Computed values

1. CdAgCu (No. 107): SOGGA (remark: doubtful) mean carrier speed at the Fermi energy 12.45 10⁵ m/s
2. HfTiMoNi (No. 99): r2SCAN+SOC (remark: doubtful) mean carrier speed at the Fermi energy 3.282 10⁵ m/s
3. MoGe (No. 221), cell parameters taken from MoSi: DFT-r2SCAN (remark: doubtful) mean carrier speed at the Fermi energy 4.446 10⁵ m/s
4. Rh$_3$Zn (No. 123): HSE12 (remark: doubtful) mean carrier speed at the Fermi energy 5.918 10⁵ m/s
5. WMo (No. 227): AM05 (remark: doubtful) mean carrier speed at the Fermi energy 4.909 10⁵ m/s
6. CaCd$_2$In (No. 225): DFT-PBEsol (remark: doubtful) mean carrier speed at the Fermi energy 10.55 10⁵ m/s
7. LaSbAs (P-6m2): DFT-HSE06 (remark: doubtful) mean carrier speed at the Fermi energy 8.340 10⁵ m/s
8. SrLa (No. 164), cell parameters taken from CaLa: r2SCAN+SOC (remark: doubtful) mean carrier speed at the Fermi energy 2.162 10⁵ m/s
9. La2NiPd (P4/mmm): DFT-PBEsol (remark: doubtful) mean carrier speed at the Fermi energy 3.934 10⁵ m/s
10. TiTaWAl (No. 216): DFT-PBEsol (remark: doubtful) mean carrier speed at the Fermi energy 2.035 10⁵ m/s
11. Zr$_2$ReRh (No. 123), cell parameters taken from Zr$_2$FeRh: DFT-HSE06 (remark: doubtful) mean carrier speed at the Fermi energy 4.823 10⁵ m/s
12. Y$_2$InS (No. 166): optB88-vdW (remark: doubtful) mean carrier speed at the Fermi energy 4.250 10⁵ m/s
13. Mg$_2$ZrIn (No. 123): revTPSS (remark: doubtful) mean carrier speed at the Fermi energy 4.153 10⁵ m/s
14. Ta3Si (I4/mmm): DFT-PBEsol (remark: doubtful) mean carrier speed at the Fermi energy 3.121 10⁵ m/s
15. RuPtGa2 (Fm-3m): WC (remark: doubtful) mean carrier speed at the Fermi energy 4.330 10⁵ m/s
16. L12 TiPd$_3$: DFT-PBEsol mean carrier speed at the Fermi energy 2.074 10⁵ m/s